- monoclinic BGaP4Y2 (Pm, no. 6): PBEsol volume 19.6 Å³ per atom
- trigonal BiIMn2 (P3m1, no. 156): PBEsol hole mass (harmonic mean over directions) 0.354 m_e, largest spin moment on one atom 4.088 μB